DFT results

(11-20)-oriented AlGa$_3$As$_3$Sb surface [No. 156], t$_{film}$ = 6.2 Å / PBE+D4 (remark: doubtful: it includes the strain energy of another functional's geometry) / surface energy: 0.74 J/m2
(10-10)-oriented 2H-aluminum nitride surface, t$_{film}$ = 10.7 Å / DFT (PBE) (remark: doubtful: it includes the strain energy of another functional's geometry) / surface energy: 2.24 J/m2
CuPt-ordered Ga2PAs [R3m], (11-20) surface, 7.8 Å film / PW91 (remark: doubtful: it includes the strain energy of another functional's geometry) / surface energy: 0.66 J/m2
HfGeO4 [I41/a], (001) surface, 5.3 Å film / DFT (PBE) / surface energy: 0.86 J/m2
MgZnSe2 [P3m1], (11-20) surface, 10.2 Å film / DFT-LDA (remark: doubtful: it includes the strain energy of another functional's geometry) / surface energy: 0.52 J/m2
(100)-oriented AuPd surface [No. 129], t$_{film}$ = 7.2 Å / EAM (force field) / surface energy: 1.43 J/m2
(110)-oriented antifluorite sodium selenide surface, t$_{film}$ = 4.8 Å / DFT (PBEsol) (remark: doubtful: it includes the strain energy of another functional's geometry) / surface energy: 0.34 J/m2
(100)-oriented Pb$_6$S$_5$Se surface [No. 12], t$_{film}$ = 6.4 Å / DFT (PBE) / surface energy: 0.57 J/m2
(001)-oriented TiGeSi surface [No. 15], t$_{film}$ = 10.9 Å / PW91 (remark: doubtful: it includes the strain energy of another functional's geometry) / surface energy: 1.65 J/m2
(110)-oriented RuAl$_2$ surface [No. 225], t$_{film}$ = 6.1 Å / PET-OMat-S (machine-learned potential) / surface energy: 1.37 J/m2
(010)-oriented α-HAlO$_2$ surface, t$_{film}$ = 5.7 Å / DFT (PBE) (remark: doubtful: it includes the strain energy of another functional's geometry) / surface energy: 1.42 J/m2; vs expt.: HAlO2 (boehmite, Cmcm): mean surface energy 0.5 J/m² (surface enthalpy)
(110)-oriented rock-salt titanium nitride surface [No. 225], t$_{film}$ = 10.4 Å / PET-MAD-S 1.6 (machine-learned potential) / surface energy: 3.06 J/m2
(001)-oriented alpha-sodium metavanadate surface, t$_{film}$ = 11.1 Å / DFT (PBEsol) / surface energy: 0.44 J/m2
(010)-oriented ordered PtSi$_{0.5}$Ge$_{0.5}$ surface [No. 26], t$_{film}$ = 6.1 Å / rev-vdW-DF2 (remark: doubtful: it includes the strain energy of another functional's geometry) / surface energy: 1.88 J/m2
(001)-oriented pyrite-type iron diselenide surface, t$_{film}$ = 11.4 Å / DFT (PBE) (remark: doubtful: it includes the strain energy of another functional's geometry) / surface energy: 1.06 J/m2
(0001)-oriented Nb$_3$Te$_4$ surface [No. 176], t$_{film}$ = 5.4 Å / SevenNet-l3i5 (machine-learned potential) / surface energy: 0.58 J/m2